Simulation summary

Task: estimate the rev-vdW-DF2//r2SCAN+rVV10 result for the etch step (*O)3Si(NH2) + HCl(g) → (*O)3SiCl + NH3(g) (HCl replacing NH2) on α-cristobalite SiO2(101) surface with 4.9 NH2 groups per nm² (1.63 nm² cell) (remark: not checked against measurements; the surface is metastable, as it has a lower form).
Answer: relative energy of the separated products (separated reactants = 0) -0.19 eV, net energy change from separated reactants to separated products at the best site located -0.29 eV, reaction energy from separated reactants to adsorbed products -0.49 eV and energy required to desorb the volatile reaction product 0.30 eV

Q: What does r2SCAN+rVV10//rev-vdW-DF2 give for the reaction Al(C2H5)3* + ZrCpCl3* → Al(C2H5)3Cl* + ZrCpCl2* on Al-terminated D023-ZrAl3(110) (remark: this method puts whole depositions too far uphill)?
A: The reaction energy with each species adsorbed separately is 0.06 eV.

Task: estimate the rev-vdW-DF2 result for the surface reaction C2H5_ads → C2H4_ads + H_ads on tetragonal MoSi2(110) terminated by both Mo and Si atoms (remark: not checked against measurements).
Answer: reaction energy with each species adsorbed separately -0.15 eV

Task: estimate the rev-vdW-DF2 result for SiCl2F* ⟶ SiCl2* + F* on the Si-terminated ZrSi2(021) surface (c < a < b) (remark: not checked against measurements).
Answer: reaction energy with each species adsorbed separately -0.11 eV

Task: estimate the ωB97M-V//r2SCAN+rVV10 result for the ligand transfer F* + AlCl(CH3)2 → CH3* + AlFCl(CH3), which hands CH3 to a top Zn atom (originally bonded to 5 F; already with 1 CH3 in place of as many F) on ZnF2(110) (1.65 nm² cell) (remark: not checked against measurements; other bonds change too; the ligand ends on another atom).
Answer: ΔEr from isolated reactants to desorbed products 0.04 eV and reaction energy of the product desorption step 1.27 eV

Q: What does rev-vdW-DF2 give for the reaction Ni(dmap)* → Ni(CH3N(CH3)CH2C(CH3)O)* + H* on Al-terminated Ni2Al3(10-11) (dmap: 1-dimethylamino-2-propoxide) (remark: this method puts whole depositions too far uphill)?
A: The reaction energy with each species adsorbed separately is 0.43 eV.

Q: What does rev-vdW-DF2 give for Ta(CH3)NCl2_ad → Ta(CH3)Cl2_ad + N_ad on TaN(10-11) (ε phase, N termination) (remark: this method puts whole depositions too far uphill)?
A: The reaction energy with each species adsorbed separately is 0.78 eV.

Task: estimate the rev-vdW-DF2 result for the reaction acac* → CH3C(O)CHC(CH2)O* + H* on Al/Cu-terminated θ-CuAl2(101) (acac: acetylacetonate) (remark: not checked against measurements).
Answer: reaction energy with each species adsorbed separately 0.11 eV

Task: estimate the r2SCAN+rVV10 result for the etch step (*N)3SiF + CH3F(g) → (*N)2SiF2 + *N(CH3) (CH3F breaking the Si-N back bond) on amorphous Si3N4 with F and NH surface densities of 4.3 and 4.3 nm⁻², respectively (at the Si that starts bonded to F at 1.58, N at 1.73, N at 1.77 and N at 1.80 Å, whose 1.80 Å bond breaks, 1.16 nm² cell) (remark: not checked against measurements; its edge-sharing tetrahedra may be unusually reactive; one patch of a glass that a learned potential made; one site of one small amorphous model; the surface is metastable, as it has a lower form).
Answer: reaction energy from separated reactants to product -1.21 eV

Q: What does HSE06-D3(BJ)//r2SCAN+rVV10 give for the reaction O-H* + (O)2Zr(C5H5)(NMe2)* → (O)3Zr(C5H5)* + HNMe2 (later ligand exchange; following O-H* + ZrCp(NMe2)3 → O-Zr(C5H5)(NMe2)2* + HNMe2 and then O-H* + O-Zr(C5H5)(NMe2)2* → (O)2Zr(C5H5)(NMe2)* + HNMe2; the grafted Zr is bonded to three O of the surface) on hydroxylated monoclinic HfO2(001) surface bearing 7.6 bridging OH per nm² (1.06 nm² cell) (remark: not checked against measurements)?
A: The E(separated products) − E(initial state) is 1.85 eV, the ΔE (reaction, separated products, best site found) is 0.62 eV, the ΔE_rxn to the adsorbed products, prior to product desorption is 0.60 eV and the energy cost of releasing the product molecule from the surface into the gas phase is 1.25 eV.

Q: What does r2SCAN+rVV10//rev-vdW-DF2 give for the reaction CH3OH* → CH3O* + H* on Rh(211) precovered with 1.7 acac per nm² (1.78 nm² cell, acac: acetylacetonate) (remark: not checked against measurements; the slab's lower magnetic state isn't used)?
A: The reaction energy with each species adsorbed separately is -0.37 eV.

Task: estimate the RPBE//rev-vdW-DF2 result for breakdown of SiCl2OCH(CH3)2 already adsorbed on Si/Ti-terminated Ti5Si3(0001) into CH3CH(CH3)O* and SiCl2* (remark: not checked against measurements; the program warned about an electronic state).
Answer: reaction energy with each species adsorbed separately -0.81 eV

Q: What does rev-vdW-DF2 give for *PtHF5 → *PtF5 + *H over Pt(111) (remark: this method puts whole depositions too far uphill)?
A: The reaction energy with each species adsorbed separately is -0.18 eV.

Task: estimate the optB88-vdW//rev-vdW-DF2 result for Al(Me-amd)(C2H5)2(ads) → Al(C2H5)2(ads) + Me-amd(ads) on RuAl(110) (Al/Ru-terminated) (Me-amd: N,N'-dimethylacetamidinate) (remark: this method puts whole depositions too far uphill).
Answer: reaction energy with each species adsorbed separately 0.02 eV

Task: estimate the HSE06-D3(BJ)//r2SCAN+rVV10 result for the etch step (*Ge)(*GeH)GeF2 + HF(g) + H2O(g) → (*GeH)GeF3 + *GeH + H2O(g) (HF breaking the Ge-Ge back bond, with H2O as the proton's relay; once the site has reacted with 1 HF) on Ge(110), with one H on each top Ge atom (1.36 nm² cell) (remark: not checked against measurements; other bonds change too).
Answer: relative energy of the separated products (separated reactants = 0) 0.86 eV and reaction energy from separated reactants to adsorbed products 0.57 eV

Task: estimate the rev-vdW-DF2 on r2SCAN+rVV10 geometries result for the reaction Ga-O + HCl → Ga-Cl + H-O of one molecule with one Ga-O bond in amorphous InGaZnO4 (at one 1.84 Å bond picked as typical, with the attacked Ga bonded to 4 O, and the leaving O to 2 Ga and 1 Zn at angles of 115° and 122° to the bond) (remark: the same calculation in r2SCAN+rVV10 missed its lab check on reaction energies; a learned potential made the glass; other bonds change too; the search is unsure in glasses with a metal; the molecule falls apart with no barrier; the attacked bond doesn't fully break; includes a lasting rearrangement of the glass).
Answer: reaction energy relative to the gas-phase molecule and the pristine glass (negative = exothermic) 1.43 eV